Within HSE06, the neutral point defect V_Au (next to 6 Ag and 6 Au) in Au3Ag2 (P4/m) (periodic cell with 30 atoms) is found to have a N(E) within ~0.4 eV of EF of 0.228 states/eV per atom.

The neutral point defect V_Hf in Be2Hf (P6/mmm) (periodic cell with 36 atoms) was studied in PBEsol, where its N(E) within ~0.4 eV of EF equals 0.566 states/eV per atom.

Sr2CaRuO6 (Fm-3m) was studied in HSEsol (remark: not the ground state), where its N(E) within ~0.4 eV of EF equals 0.259 states/eV per atom, its DOS spin polarization near EF equals 99.69 % and its largest local spin magnetic moment μ_spin equals 1.255 μB.

Within rMS-RPBEl, the point defect Nb_Ti in Ti2CAs (R-3m) (1 out of 14) is found to have a N(E) within ~0.4 eV of EF of 0.547 states/eV per atom.

Within HSE12s, ScPd9Ag2 (P4/mmm) is found to have a N(E) within ~0.4 eV of EF of 0.561 states/eV per atom.

The point defect Pt_Ir in IrPd3Al4 (R3) (1 out of 4) was studied in r²SCAN, where its N(E) within ~0.4 eV of EF equals 0.345 states/eV per atom.

The point defect Ti_Nb (site 2 of 2) in MnNb2S4Se2 (P3m1) (1 out of 8) was studied in r2SCAN+rVV10 (remark: not the ground state), where its N(E) within ~0.4 eV of EF equals 0.370 states/eV per atom, its DOS spin polarization near EF equals 41.26 %, its total magnetization of the cell equals 11.71 μB and its largest local spin magnetic moment μ_spin equals 3.385 μB.

The neutral point defect V_B in Zr3InB (Pm-3m) (periodic cell with 35 atoms) was studied in r²SCAN, where its N(E) within ~0.4 eV of EF equals 0.664 states/eV per atom.

Within r²SCAN, the point defect Pd_Cu (site 3 of 3) in Ti3Cu4Al (Pmm2) (1 out of 16) is found to have a N(E) within ~0.4 eV of EF of 0.641 states/eV per atom.

Within LDA, ZnInPO (Pmc21) is found to have a N(E) within ~0.4 eV of EF of 0.108 states/eV per atom.

Within LDA, Co2CuAl2 (I4/mmm) is found to have a N(E) within ~0.4 eV of EF of 0.769 states/eV per atom, a DOS spin polarization near EF of -51.14 % and a largest local spin magnetic moment μ_spin of 1.156 μB.

The point defect Sb_Si (site 4 of 4) in Hf2PdNiSi4 (Pm) (1 out of 16) was studied in vdW-DF-C09, where its N(E) within ~0.4 eV of EF equals 0.484 states/eV per atom.

Within r2SCAN+SOC, Ta3AgAu (I4mm) is found to have a N(E) within ~0.4 eV of EF of 0.574 states/eV per atom and an enthalpy of mixing ΔH_mix from the I4/mmm end members Ta3Ag2 and Ta3Au2 of -5.886 meV atom⁻¹.

Within MS1, the neutral point defect Ru_Co in VRuCoSi3 (R3m) (periodic cell with 24 atoms) is found to have a N(E) within ~0.4 eV of EF of 0.566 states/eV per atom.

Within OFR2, MgCdPt4Ga2 (Cmmm) is found to have a N(E) within ~0.4 eV of EF of 0.268 states/eV per atom.

The point defect Ru_Co in BaLa2Co (R3m) (1 out of 7) was studied in WC, where its N(E) within ~0.4 eV of EF equals 0.990 states/eV per atom.